Relaxed structures from a DFT study of the reaction O-H* + TiBr4 → O-TiBr3* + HBr (first ligand exchange) on hydroxylated α-Al2O3(0001), with 15.3 bridging OH per nm²

They can include metastable forms, forms that only their symmetry keeps from distorting, and reference structures, such as a clean host or a free molecule. Many lattices were held, and may come from another functional. Learned potentials proposed many of the starting structures, and made any amorphous part.

A slab (49 Al, 4 Br, 21 H, 84 O and 1 Ti atoms), relaxed in r2SCAN+rVV10 with the first 35 atoms held:
159
Lattice="12.5758 0 0 -6.2879 10.891 0 0 0 25" pbc="T T F"
Al 0.001 0 6
Al 8.085 1.556 6
Al 3.594 3.112 6
Al -0.897 4.668 6
Al 7.187 6.224 6
Al 2.696 7.78 6
Al -1.796 9.335 6
O 11.002 0.59 6.137
O 1.299 1.069 6.137
O 3.871 1.453 6.137
O 6.511 2.146 6.137
O 9.383 2.625 6.137
O -0.621 3.009 6.137
O 2.019 3.702 6.137
O 4.892 4.181 6.137
O 7.464 4.565 6.137
O -2.472 5.258 6.137
O 0.401 5.737 6.137
O 2.972 6.121 6.137
O 5.612 6.814 6.137
O -4.091 7.293 6.137
O -1.519 7.677 6.137
O 1.121 8.369 6.137
O 3.994 8.848 6.137
O 6.565 9.233 6.137
O -3.37 9.925 6.137
O -0.498 10.404 6.137
O 2.074 10.789 6.137
Al 5.391 1.038 7.002
Al 0.899 2.594 7.002
Al 8.984 4.149 7.002
Al 4.492 5.705 7.002
Al 0.001 7.261 7.002
Al -4.491 8.817 7.002
Al 3.594 10.373 7.002
Al 2.696 0.52 7.279
Al 10.781 2.076 7.279
Al 6.288 3.631 7.278
Al 1.797 5.187 7.279
Al -2.695 6.741 7.277
Al 5.39 8.299 7.278
Al 0.9 9.855 7.278
O 4.278 0.065 8.279
O 6.788 0.556 8.277
O 9.6 0.932 8.275
O -0.214 1.626 8.28
O 2.297 2.117 8.275
O 5.107 2.485 8.275
O 7.869 3.177 8.277
O 10.381 3.671 8.277
O 0.614 4.048 8.279
O 3.376 4.735 8.278
O 5.888 5.226 8.272
O 8.699 5.599 8.275
O -1.114 6.291 8.28
O 1.396 6.782 8.277
O 4.207 7.155 8.275
O 6.971 7.847 8.275
O -3.093 8.337 8.276
O -0.285 8.71 8.278
O 2.481 9.401 8.277
O 4.994 9.897 8.275
O -4.772 10.268 8.275
Al 8.088 1.554 9.147
Al 3.594 3.111 9.149
Al 7.184 6.221 9.146
Al 2.696 7.777 9.149
Al -1.798 9.333 9.145
Al 0.006 0.005 9.151
Al -0.899 4.667 9.152
Al 5.387 1.036 9.607
Al 0.899 2.601 9.612
Al 8.976 4.148 9.606
Al 4.487 5.704 9.607
Al -0.002 7.261 9.602
Al -4.495 8.819 9.603
Al 3.601 10.375 9.603
O 8.367 0.123 10.451
O 11.191 0.482 10.464
O 1.116 0.966 10.462
O 3.868 1.675 10.458
O 6.696 2.026 10.463
O 9.196 2.519 10.461
O -0.618 3.241 10.468
O 2.199 3.597 10.468
O 4.707 4.07 10.452
O 7.455 4.785 10.454
O -2.291 5.144 10.46
O 0.204 5.645 10.476
O 2.971 6.347 10.458
O 5.798 6.702 10.454
O 8.289 7.184 10.451
O -1.523 7.892 10.47
O 1.308 8.26 10.458
O 3.819 8.743 10.455
O 6.569 9.462 10.457
O -3.181 9.812 10.458
O -0.678 10.289 10.467
Al 2.701 0.518 11.387
Al 10.782 2.078 11.387
Al 6.285 3.623 11.381
Al 1.794 5.205 11.415
Al -2.729 6.728 11.371
Al 5.408 8.305 11.383
Al 0.922 9.85 11.356
Al 12.559 0.028 11.721
Al 8.062 1.571 11.716
Al 3.568 3.14 11.712
Al -0.919 4.695 11.722
Al 7.142 6.238 11.715
Al 2.726 7.79 11.716
Al -1.816 9.345 11.704
O 8.677 5.755 12.549
O 4.259 7.315 12.537
O 6.941 0.415 12.598
H 4.826 0.598 12.647
O 9.603 1.098 12.561
O -0.422 1.549 12.623
O 2.45 1.999 12.601
O 5.109 2.647 12.557
O 7.654 3.088 12.621
O -2.047 3.557 12.603
H 8.408 3.704 12.645
O 0.611 4.263 12.6
O 3.17 4.661 12.595
O 6.029 5.1 12.601
O -1.406 6.187 12.647
O 1.617 6.693 12.649
O 6.774 7.77 12.614
O -2.963 8.227 12.582
H 7.538 8.373 12.63
O -0.267 8.82 12.584
O 2.28 9.318 12.597
O 5.144 9.784 12.599
H 3.029 9.939 12.639
O -4.763 10.441 12.562
O -2.205 10.86 12.623
H 0.33 2.166 12.665
H 3.905 5.295 12.659
H -0.802 6.932 12.734
H 0.818 7.236 12.693
H 7.356 0.138 13.421
H 2.826 1.736 13.445
H -1.649 3.283 13.434
H 6.43 4.823 13.43
H 5.514 9.487 13.436
H 9.773 1.352 13.469
H 5.279 2.908 13.463
H 0.799 4.65 13.46
H 8.877 5.973 13.459
H 4.389 7.491 13.47
H -2.669 7.982 13.462
H -0.144 9.191 13.462
H -4.6 10.691 13.472
Br 2.423 4.849 15.717
Br -0.297 7.548 15.778
Br 3.429 8.554 15.757
Ti 1.865 6.971 16.444
Br 1.884 6.956 18.767

A slab (49 Al, 4 Br, 21 H, 84 O and 1 Ti atoms), relaxed in r2SCAN+rVV10 with the first 35 atoms held:
159
Lattice="12.5758 0 0 -6.2879 10.891 0 0 0 25" pbc="T T F"
Al 0.001 0 6
Al 8.085 1.556 6
Al 3.594 3.112 6
Al -0.897 4.668 6
Al 7.187 6.224 6
Al 2.696 7.78 6
Al -1.796 9.335 6
O 11.002 0.59 6.137
O 1.299 1.069 6.137
O 3.871 1.453 6.137
O 6.511 2.146 6.137
O 9.383 2.625 6.137
O -0.621 3.009 6.137
O 2.019 3.702 6.137
O 4.892 4.181 6.137
O 7.464 4.565 6.137
O -2.472 5.258 6.137
O 0.401 5.737 6.137
O 2.972 6.121 6.137
O 5.612 6.814 6.137
O -4.091 7.293 6.137
O -1.519 7.677 6.137
O 1.121 8.369 6.137
O 3.994 8.848 6.137
O 6.565 9.233 6.137
O -3.37 9.925 6.137
O -0.498 10.404 6.137
O 2.074 10.789 6.137
Al 5.391 1.038 7.002
Al 0.899 2.594 7.002
Al 8.984 4.149 7.002
Al 4.492 5.705 7.002
Al 0.001 7.261 7.002
Al -4.491 8.817 7.002
Al 3.594 10.373 7.002
Al 2.696 0.517 7.274
Al 10.779 2.075 7.276
Al 6.291 3.632 7.277
Al 1.797 5.189 7.278
Al -2.695 6.742 7.278
Al 5.39 8.298 7.282
Al 0.9 9.857 7.28
O 4.28 0.068 8.276
O 6.791 0.563 8.276
O 9.601 0.934 8.274
O -0.215 1.619 8.277
O 2.299 2.106 8.263
O 5.111 2.486 8.272
O 7.872 3.181 8.278
O 10.383 3.67 8.274
O 0.615 4.045 8.275
O 3.372 4.738 8.289
O 5.888 5.226 8.271
O 8.701 5.6 8.276
O -1.111 6.293 8.278
O 1.401 6.792 8.289
O 4.198 7.15 8.293
O 6.971 7.845 8.274
O -3.091 8.339 8.273
O -0.276 8.713 8.287
O 2.47 9.403 8.292
O 4.988 9.892 8.276
O -4.774 10.265 8.274
Al 3.602 3.095 9.137
Al -0.901 4.666 9.147
Al 7.186 6.222 9.148
Al -1.797 9.339 9.145
Al 8.093 1.561 9.15
Al 2.693 7.79 9.18
Al 6.29 10.881 9.152
Al 5.4 1.041 9.608
Al 0.885 2.566 9.589
Al 8.982 4.156 9.609
Al 4.49 5.708 9.611
Al -0.004 7.274 9.608
Al -4.492 8.82 9.605
Al 3.597 10.38 9.611
O 8.364 0.142 10.448
O 2.213 3.542 10.413
O 4.708 4.073 10.448
O 5.799 6.702 10.448
O 11.193 0.487 10.459
O 1.117 0.955 10.456
O 3.882 1.675 10.461
O 6.7 2.044 10.465
O 9.208 2.531 10.465
O -0.606 3.246 10.459
O 7.462 4.794 10.455
O -2.279 5.151 10.457
O 0.228 5.652 10.458
O 2.923 6.356 10.51
O 8.296 7.19 10.454
O -1.522 7.904 10.461
O 1.293 8.233 10.548
O 3.802 8.738 10.456
O 6.564 9.458 10.451
O -3.179 9.818 10.453
O -0.673 10.3 10.46
Al 1.81 5.086 11.247
Al 2.704 0.52 11.389
Al 10.798 2.087 11.395
Al 6.295 3.639 11.391
Al -2.715 6.745 11.383
Al 5.401 8.3 11.382
Al 0.917 9.892 11.381
Al 12.56 0.016 11.723
Al 8.075 1.601 11.722
Al 3.593 3.137 11.712
Al -0.911 4.71 11.724
Al 7.157 6.249 11.719
Al -1.814 9.355 11.7
Al 2.708 7.829 11.802
O 0.667 4.377 12.519
O 3.141 4.709 12.507
O 4.256 7.298 12.514
O 6.938 0.469 12.6
H 4.826 0.61 12.646
O 9.617 1.124 12.563
O -0.405 1.546 12.617
O 2.438 2.027 12.582
H 0.374 2.127 12.645
O 5.111 2.677 12.576
O 7.663 3.115 12.621
O -2.007 3.566 12.608
O 6.029 5.118 12.589
H 3.88 5.34 12.568
O 8.693 5.768 12.556
O -1.378 6.206 12.612
O 6.767 7.772 12.606
O -2.94 8.237 12.592
H 7.518 8.389 12.64
O -0.254 8.896 12.584
O 2.307 9.412 12.574
O 5.129 9.784 12.567
H 3.057 10.033 12.601
O -4.755 10.445 12.552
O -2.208 10.875 12.613
H 8.403 3.747 12.65
H -0.714 6.894 12.724
H 0.888 7.63 13.189
O 1.663 7.038 13.318
H 7.317 0.191 13.44
H 0.959 4.489 13.432
H 6.382 4.864 13.446
H 9.785 1.335 13.482
H 2.758 1.783 13.455
H 5.275 2.924 13.487
H -1.64 3.305 13.458
H 8.885 6 13.467
H 4.421 7.464 13.451
H -2.611 7.994 13.464
H -0.26 9.263 13.478
H 5.358 9.522 13.463
H -4.581 10.625 13.477
Ti 1.786 6.943 15.406
Br 2.038 4.575 15.458
Br -0.474 7.838 15.502
Br 3.769 8.327 15.461
Br 1.791 7.009 17.822

A slab (49 Al, 4 Br, 21 H, 84 O and 1 Ti atoms), relaxed in r2SCAN+rVV10 with the first 35 atoms held:
159
Lattice="12.5758 0 0 -6.2879 10.891 0 0 0 25" pbc="T T F"
Al 0.001 0 6
Al 8.085 1.556 6
Al 3.594 3.112 6
Al -0.897 4.668 6
Al 7.187 6.224 6
Al 2.696 7.78 6
Al -1.796 9.335 6
O 11.002 0.59 6.137
O 1.299 1.069 6.137
O 3.871 1.453 6.137
O 6.511 2.146 6.137
O 9.383 2.625 6.137
O -0.621 3.009 6.137
O 2.019 3.702 6.137
O 4.892 4.181 6.137
O 7.464 4.565 6.137
O -2.472 5.258 6.137
O 0.401 5.737 6.137
O 2.972 6.121 6.137
O 5.612 6.814 6.137
O -4.091 7.293 6.137
O -1.519 7.677 6.137
O 1.121 8.369 6.137
O 3.994 8.848 6.137
O 6.565 9.233 6.137
O -3.37 9.925 6.137
O -0.498 10.404 6.137
O 2.074 10.789 6.137
Al 5.391 1.038 7.002
Al 0.899 2.594 7.002
Al 8.984 4.149 7.002
Al 4.492 5.705 7.002
Al 0.001 7.261 7.002
Al -4.491 8.817 7.002
Al 3.594 10.373 7.002
Al 2.696 0.518 7.276
Al 10.779 2.075 7.276
Al 6.29 3.632 7.279
Al 1.797 5.187 7.277
Al -2.695 6.742 7.279
Al 5.392 8.299 7.28
Al 0.899 9.858 7.278
O 4.281 0.066 8.279
O 6.789 0.562 8.277
O 9.601 0.934 8.272
O -0.213 1.619 8.277
O 2.299 2.108 8.264
O 5.109 2.487 8.273
O 7.87 3.181 8.278
O 10.381 3.67 8.272
O 0.614 4.046 8.275
O 3.372 4.739 8.289
O 5.886 5.227 8.272
O 8.7 5.6 8.276
O -1.11 6.292 8.28
O 1.4 6.789 8.285
O 4.199 7.149 8.286
O 6.972 7.846 8.274
O -3.089 8.337 8.275
O -0.277 8.711 8.287
O 2.472 9.404 8.285
O 4.99 9.894 8.273
O -4.771 10.265 8.274
Al 3.6 3.097 9.141
Al -0.904 4.663 9.147
Al 7.185 6.223 9.15
Al -1.798 9.337 9.149
Al 8.091 1.563 9.152
Al 2.693 7.789 9.153
Al -6.282 10.882 9.154
Al 5.397 1.04 9.612
Al 0.884 2.567 9.591
Al 8.978 4.156 9.613
Al 4.492 5.708 9.612
Al -0.006 7.271 9.607
Al -4.488 8.818 9.607
Al 3.601 10.387 9.605
O 8.366 0.145 10.439
O 2.211 3.546 10.416
O 5.798 6.709 10.445
O 3.818 8.737 10.437
O 11.196 0.487 10.458
O 1.122 0.955 10.457
O 3.88 1.673 10.464
O 6.696 2.042 10.467
O 9.204 2.529 10.464
O -0.613 3.244 10.453
O 4.7 4.073 10.455
O 7.454 4.793 10.456
O -2.28 5.151 10.456
O 0.227 5.655 10.465
O 2.927 6.358 10.505
O 8.297 7.188 10.455
O -1.518 7.899 10.472
O 1.296 8.242 10.524
O 6.57 9.46 10.452
O -3.173 9.813 10.457
O -0.67 10.293 10.468
Al 1.805 5.089 11.256
Al 2.709 0.515 11.396
Al 10.794 2.083 11.399
Al 6.288 3.637 11.402
Al -2.719 6.737 11.392
Al 5.417 8.309 11.388
Al 0.924 9.898 11.369
Al -0.008 0.023 11.726
Al 8.072 1.602 11.726
Al 3.583 3.134 11.72
Al -0.917 4.7 11.723
Al 7.154 6.246 11.719
Al 2.742 7.852 11.73
Al -1.807 9.343 11.709
O 0.659 4.352 12.509
O 3.118 4.704 12.53
O 4.248 7.344 12.523
O 2.312 9.403 12.529
O 6.938 0.457 12.598
O 9.612 1.116 12.562
O -0.406 1.549 12.614
O 2.436 2.018 12.583
H 0.364 2.141 12.648
O 5.103 2.682 12.582
O 7.653 3.112 12.622
O -2.022 3.559 12.599
O 6 5.131 12.566
H 3.881 5.305 12.59
O 8.682 5.761 12.553
O -1.399 6.18 12.628
O 6.768 7.77 12.608
O -2.938 8.23 12.597
O -0.237 8.867 12.613
O 5.134 9.794 12.568
H 3.048 10.035 12.606
O -4.751 10.441 12.555
O -2.198 10.863 12.617
H 4.834 0.599 12.658
H 8.387 3.75 12.663
H 7.522 8.383 12.653
H -0.756 6.865 12.818
H 0.828 7.678 12.994
O 1.591 7.028 13.138
H 7.303 0.188 13.448
H 0.888 4.406 13.447
H 9.779 1.317 13.484
H 2.734 1.792 13.468
H 5.271 2.911 13.498
H -1.686 3.33 13.471
H 6.236 4.938 13.477
H 8.874 5.956 13.472
H 4.467 7.337 13.46
H -2.644 7.996 13.484
H -0.238 9.237 13.508
H 5.347 9.536 13.469
H -4.578 10.618 13.481
Ti 1.835 6.894 15.024
Br 4.056 5.923 15.465
Br 0.909 4.725 15.733
Br -0.364 7.847 15.662
Br 2.794 9.022 15.709

A slab (49 Al, 4 Br, 21 H, 84 O and 1 Ti atoms), relaxed in r2SCAN+rVV10 with the first 35 atoms held:
159
Lattice="12.5758 0 0 -6.2879 10.891 0 0 0 25" pbc="T T F"
Al 0.001 0 6
Al 8.085 1.556 6
Al 3.594 3.112 6
Al -0.897 4.668 6
Al 7.187 6.224 6
Al 2.696 7.78 6
Al -1.796 9.335 6
O 11.002 0.59 6.137
O 1.299 1.069 6.137
O 3.871 1.453 6.137
O 6.511 2.146 6.137
O 9.383 2.625 6.137
O -0.621 3.009 6.137
O 2.019 3.702 6.137
O 4.892 4.181 6.137
O 7.464 4.565 6.137
O -2.472 5.258 6.137
O 0.401 5.737 6.137
O 2.972 6.121 6.137
O 5.612 6.814 6.137
O -4.091 7.293 6.137
O -1.519 7.677 6.137
O 1.121 8.369 6.137
O 3.994 8.848 6.137
O 6.565 9.233 6.137
O -3.37 9.925 6.137
O -0.498 10.404 6.137
O 2.074 10.789 6.137
Al 5.391 1.038 7.002
Al 0.899 2.594 7.002
Al 8.984 4.149 7.002
Al 4.492 5.705 7.002
Al 0.001 7.261 7.002
Al -4.491 8.817 7.002
Al 3.594 10.373 7.002
Al 2.696 0.516 7.279
Al 10.778 2.072 7.279
Al 6.291 3.63 7.279
Al 1.797 5.188 7.273
Al -2.696 6.745 7.278
Al 5.393 8.299 7.28
Al 0.898 9.856 7.28
O 4.278 0.069 8.28
O 6.788 0.561 8.279
O 9.599 0.932 8.281
O -0.216 1.62 8.281
O 2.294 2.115 8.273
O 5.11 2.491 8.276
O 7.871 3.178 8.282
O 10.38 3.666 8.274
O 0.614 4.041 8.275
O 3.378 4.733 8.276
O 5.89 5.224 8.277
O 8.701 5.597 8.278
O -1.115 6.291 8.272
O 1.397 6.784 8.276
O 4.209 7.155 8.272
O 6.974 7.845 8.276
O -3.092 8.339 8.274
O -0.284 8.712 8.28
O 2.475 9.405 8.278
O 4.991 9.895 8.278
O -4.774 10.265 8.274
Al 3.599 3.105 9.134
Al -0.907 4.666 9.128
Al 2.698 7.789 9.144
Al 8.087 1.556 9.159
Al 7.194 6.225 9.154
Al -1.801 9.338 9.158
Al -6.284 10.882 9.155
Al 5.393 1.034 9.615
Al 0.889 2.571 9.598
Al 8.974 4.148 9.615
Al 4.509 5.71 9.595
Al -0.016 7.278 9.6
Al -4.487 8.816 9.613
Al 3.594 10.379 9.617
O 2.203 3.595 10.445
O 0.204 5.624 10.434
O 2.971 6.343 10.435
O 5.808 6.705 10.445
O 3.804 8.738 10.45
O 8.362 0.126 10.467
O 11.19 0.481 10.48
O 1.114 0.95 10.453
O 3.864 1.682 10.45
O 6.691 2.042 10.47
O 9.201 2.521 10.473
O -0.615 3.228 10.47
O 4.688 4.087 10.478
O 7.458 4.79 10.468
O -2.284 5.146 10.455
O 8.307 7.184 10.466
O -1.529 7.899 10.457
O 1.306 8.239 10.479
O 6.565 9.453 10.459
O -3.181 9.813 10.465
O -0.677 10.292 10.464
Al 1.795 5.205 11.231
Al 2.696 0.516 11.4
Al 10.767 2.061 11.424
Al 6.29 3.635 11.422
Al -2.691 6.741 11.401
Al 5.393 8.291 11.389
Al 0.909 9.86 11.407
Al 8.054 1.582 11.731
Al 3.59 3.117 11.693
Al -0.922 4.654 11.68
Al 7.163 6.244 11.721
Al 2.691 7.795 11.723
Al -1.797 9.351 11.73
Al 6.28 10.889 11.726
O 2.411 2.047 12.548
O -1.258 6.19 12.524
O 4.225 7.299 12.496
O 6.924 0.449 12.595
O 9.581 1.119 12.604
O -0.385 1.549 12.557
O 5.096 2.686 12.572
O 7.655 3.105 12.627
H 0.858 3.279 12.588
O -2.004 3.552 12.616
O 0.716 4.257 12.592
O 3.122 4.706 12.63
O 6.007 5.131 12.586
O 8.699 5.773 12.583
O 1.556 6.571 12.628
O 6.765 7.765 12.614
O -2.927 8.218 12.607
H 7.511 8.389 12.645
O -0.248 8.871 12.56
O 2.267 9.298 12.618
O 5.134 9.767 12.596
O -4.759 10.441 12.576
O -2.226 10.878 12.611
H 4.808 0.607 12.68
H 8.394 3.736 12.669
H 3.895 5.317 12.676
H 0.657 6.967 12.661
H 3.031 9.895 12.703
H 7.233 0.196 13.469
H 9.666 1.438 13.505
H -0.37 1.706 13.51
H 2.651 1.908 13.477
H 5.157 2.882 13.513
H -1.684 3.431 13.524
H 6.256 4.907 13.488
H 8.779 6.042 13.5
H -1.262 6.241 13.491
H 4.326 7.359 13.455
H -2.644 8.058 13.511
H -0.08 8.998 13.497
H 5.441 9.455 13.452
H -4.56 10.668 13.486
Ti 1.742 5.034 14.28
Br -0.001 3.312 15.318
Br 0.034 6.616 15.329
Br 3.265 3.3 15.359
Br 3.354 6.589 15.378

A slab (49 Al, 4 Br, 21 H, 84 O and 1 Ti atoms), relaxed in r2SCAN+rVV10 with the first 35 atoms held:
159
Lattice="12.5758 0 0 -6.2879 10.891 0 0 0 25" pbc="T T F"
Al 0.001 0 6
Al 8.085 1.556 6
Al 3.594 3.112 6
Al -0.897 4.668 6
Al 7.187 6.224 6
Al 2.696 7.78 6
Al -1.796 9.335 6
O 11.002 0.59 6.137
O 1.299 1.069 6.137
O 3.871 1.453 6.137
O 6.511 2.146 6.137
O 9.383 2.625 6.137
O -0.621 3.009 6.137
O 2.019 3.702 6.137
O 4.892 4.181 6.137
O 7.464 4.565 6.137
O -2.472 5.258 6.137
O 0.401 5.737 6.137
O 2.972 6.121 6.137
O 5.612 6.814 6.137
O -4.091 7.293 6.137
O -1.519 7.677 6.137
O 1.121 8.369 6.137
O 3.994 8.848 6.137
O 6.565 9.233 6.137
O -3.37 9.925 6.137
O -0.498 10.404 6.137
O 2.074 10.789 6.137
Al 5.391 1.038 7.002
Al 0.899 2.594 7.002
Al 8.984 4.149 7.002
Al 4.492 5.705 7.002
Al 0.001 7.261 7.002
Al -4.491 8.817 7.002
Al 3.594 10.373 7.002
Al 2.697 0.517 7.278
Al 10.778 2.076 7.279
Al 6.291 3.629 7.279
Al 1.795 5.186 7.275
Al -2.694 6.743 7.277
Al 5.393 8.299 7.277
Al 0.896 9.857 7.281
O 4.279 0.069 8.279
O 6.789 0.56 8.275
O 9.599 0.93 8.278
O -0.214 1.62 8.276
O 2.296 2.117 8.279
O 5.107 2.491 8.277
O 7.868 3.177 8.278
O 10.378 3.668 8.268
O 0.617 4.043 8.278
O 3.373 4.74 8.288
O 5.883 5.229 8.278
O 8.699 5.598 8.27
O -1.113 6.291 8.269
O 1.402 6.78 8.277
O 4.199 7.155 8.284
O 6.968 7.844 8.274
O -3.091 8.34 8.272
O -0.28 8.711 8.279
O 2.484 9.401 8.29
O 4.989 9.889 8.284
O -4.77 10.269 8.268
Al 0.011 0.002 9.144
Al 3.599 3.105 9.146
Al -0.908 4.666 9.14
Al 7.195 6.221 9.146
Al 2.685 7.778 9.141
Al 8.085 1.557 9.157
Al -1.794 9.338 9.167
Al 5.389 1.032 9.613
Al 0.89 2.589 9.607
Al 8.979 4.151 9.615
Al 4.489 5.702 9.598
Al -0.022 7.272 9.606
Al -4.464 8.811 9.6
Al 3.589 10.382 9.613
O -0.633 3.226 10.441
O 7.444 4.789 10.445
O -2.28 5.148 10.448
O 0.215 5.638 10.437
O 8.287 7.176 10.446
O 6.59 9.474 10.429
O 8.358 0.128 10.458
O 11.189 0.469 10.469
O 1.115 0.967 10.465
O 3.863 1.675 10.463
O 6.689 2.037 10.462
O 9.197 2.518 10.463
O 2.219 3.594 10.465
O 4.684 4.075 10.472
O 2.975 6.35 10.507
O 5.77 6.712 10.457
O -1.53 7.898 10.454
O 1.307 8.255 10.464
O 3.83 8.721 10.494
O -3.179 9.813 10.454
O -0.686 10.295 10.463
Al 1.771 5.176 11.311
Al 5.471 8.329 11.285
Al 2.701 0.497 11.396
Al 10.778 2.071 11.405
Al 6.288 3.623 11.394
Al -2.692 6.732 11.422
Al 0.881 9.883 11.402
Al 12.554 0.028 11.722
Al 8.066 1.596 11.732
Al 3.564 3.094 11.715
Al -0.917 4.665 11.702
Al 7.183 6.226 11.716
Al 2.657 7.835 11.702
Al -1.821 9.314 11.754
O 0.668 4.203 12.469
H 4.186 5.116 12.48
O 5.963 5.137 12.518
O 6.919 0.475 12.592
O 9.601 1.094 12.569
O -0.434 1.527 12.624
O 2.438 2.01 12.614
O 5.092 2.688 12.58
O 7.643 3.118 12.609
O -2.038 3.551 12.586
O 3.265 4.764 12.649
O 8.694 5.761 12.562
O -1.231 6.206 12.562
O 6.707 7.742 12.578
O -2.966 8.202 12.578
O -0.251 8.892 12.564
O 2.266 9.353 12.576
O 5.148 9.716 12.584
H 2.992 9.997 12.64
O -4.777 10.431 12.554
O -2.229 10.863 12.615
H 4.822 0.574 12.661
H 0.32 2.139 12.673
H 8.36 3.775 12.68
O 1.571 6.64 12.684
H 7.474 8.337 12.677
H 0.611 6.856 12.787
O 3.991 7.278 12.896
H 0.768 4.34 13.423
H 5.594 9.466 13.402
H 7.215 0.215 13.468
H 9.775 1.319 13.485
H 2.782 1.74 13.471
H 5.271 2.903 13.499
H -1.794 3.372 13.498
H 6.13 4.995 13.459
H 8.873 5.965 13.509
H -1.527 6.219 13.508
H -2.822 7.952 13.519
H 4.236 8.014 13.475
H -0.148 9.035 13.507
H -4.568 10.577 13.478
Ti 2.879 6.098 14.261
Br -2.588 6.644 15.349
Br 1.163 4.932 15.464
Br 4.74 5.126 15.451
Br 2.689 8.09 15.569

A slab (49 Al, 4 Br, 21 H, 84 O and 1 Ti atoms), relaxed in r2SCAN+rVV10 with the first 35 atoms held:
159
Lattice="12.5758 0 0 -6.2879 10.891 0 0 0 25" pbc="T T F"
Al 0.001 0 6
Al 8.085 1.556 6
Al 3.594 3.112 6
Al -0.897 4.668 6
Al 7.187 6.224 6
Al 2.696 7.78 6
Al -1.796 9.335 6
O 11.002 0.59 6.137
O 1.299 1.069 6.137
O 3.871 1.453 6.137
O 6.511 2.146 6.137
O 9.383 2.625 6.137
O -0.621 3.009 6.137
O 2.019 3.702 6.137
O 4.892 4.181 6.137
O 7.464 4.565 6.137
O -2.472 5.258 6.137
O 0.401 5.737 6.137
O 2.972 6.121 6.137
O 5.612 6.814 6.137
O -4.091 7.293 6.137
O -1.519 7.677 6.137
O 1.121 8.369 6.137
O 3.994 8.848 6.137
O 6.565 9.233 6.137
O -3.37 9.925 6.137
O -0.498 10.404 6.137
O 2.074 10.789 6.137
Al 5.391 1.038 7.002
Al 0.899 2.594 7.002
Al 8.984 4.149 7.002
Al 4.492 5.705 7.002
Al 0.001 7.261 7.002
Al -4.491 8.817 7.002
Al 3.594 10.373 7.002
Al 2.696 0.518 7.279
Al 10.778 2.075 7.28
Al 6.29 3.629 7.279
Al 1.795 5.187 7.275
Al -2.694 6.742 7.277
Al 5.392 8.299 7.278
Al 0.897 9.856 7.279
O 4.276 0.067 8.278
O 6.787 0.559 8.275
O 9.598 0.931 8.277
O -0.214 1.622 8.276
O 2.296 2.118 8.278
O 5.106 2.488 8.275
O 7.867 3.178 8.279
O 10.378 3.67 8.271
O 0.617 4.045 8.278
O 3.375 4.739 8.283
O 5.886 5.228 8.278
O 8.699 5.599 8.274
O -1.113 6.289 8.273
O 1.402 6.781 8.276
O 4.204 7.155 8.28
O 6.97 7.845 8.277
O -3.094 8.339 8.273
O -0.281 8.71 8.277
O 2.483 9.4 8.286
O 4.99 9.892 8.281
O -4.773 10.268 8.272
Al 0.006 0.003 9.146
Al 3.598 3.109 9.144
Al -0.905 4.664 9.144
Al 7.193 6.221 9.148
Al 2.692 7.778 9.143
Al 8.085 1.555 9.157
Al -1.796 9.335 9.155
Al 5.388 1.033 9.61
Al 0.894 2.594 9.608
Al 8.977 4.148 9.614
Al 4.493 5.7 9.598
Al -0.013 7.268 9.603
Al -4.48 8.814 9.602
Al 3.59 10.38 9.612
O -0.627 3.234 10.446
O 6.576 9.467 10.444
O 8.355 0.124 10.454
O 11.189 0.476 10.465
O 1.115 0.967 10.463
O 3.862 1.67 10.459
O 6.689 2.033 10.463
O 9.196 2.517 10.463
O 2.214 3.597 10.467
O 4.692 4.067 10.459
O 7.45 4.79 10.456
O -2.285 5.145 10.456
O 0.222 5.645 10.45
O 2.983 6.353 10.491
O 5.778 6.714 10.458
O 8.291 7.181 10.457
O -1.531 7.897 10.451
O 1.31 8.248 10.462
O 3.824 8.73 10.485
O -3.186 9.811 10.459
O -0.688 10.291 10.458
Al 1.787 5.193 11.342
Al 5.438 8.314 11.333
Al 2.696 0.502 11.396
Al 10.779 2.079 11.398
Al 6.287 3.616 11.402
Al -2.697 6.734 11.401
Al 0.886 9.864 11.392
Al 12.553 0.029 11.716
Al 8.061 1.58 11.731
Al 3.566 3.09 11.706
Al -0.908 4.685 11.709
Al 7.167 6.231 11.715
Al 2.664 7.824 11.705
Al -1.819 9.339 11.728
O 0.663 4.226 12.501
H 4.203 5.087 12.472
O 5.967 5.133 12.515
O -0.265 8.856 12.541
O 6.915 0.451 12.586
O 9.604 1.096 12.563
O -0.428 1.537 12.621
O 2.437 2.006 12.611
O 5.093 2.678 12.581
O 7.648 3.102 12.611
O -2.031 3.561 12.594
O 3.283 4.726 12.613
O 8.695 5.761 12.564
O -1.318 6.197 12.604
O 6.736 7.753 12.593
O -2.954 8.213 12.592
O 2.26 9.343 12.573
O 5.147 9.747 12.592
H 2.989 9.982 12.644
O -4.777 10.432 12.562
O -2.227 10.865 12.617
H 4.818 0.586 12.668
H 0.328 2.149 12.663
H 8.379 3.741 12.669
O 1.69 6.613 12.732
H -0.61 6.859 12.667
H 7.492 8.365 12.652
O 4.113 7.326 12.798
H 0.726 4.418 13.45
H 5.562 9.52 13.432
H 7.208 0.189 13.464
H 9.776 1.292 13.485
H 2.796 1.756 13.468
H 5.222 2.955 13.495
H -1.704 3.321 13.466
H 6.027 5.011 13.476
H 8.867 5.978 13.482
H -2.626 7.987 13.473
H 4.33 7.99 13.466
H -0.121 8.992 13.483
H -4.596 10.653 13.477
Ti 2.785 6.178 14.108
Br 4.635 4.965 15.368
Br 1.053 5.078 15.525
H -0.468 6.84 15.524
Br 2.888 8.125 15.543
Br -1.358 7.973 15.726
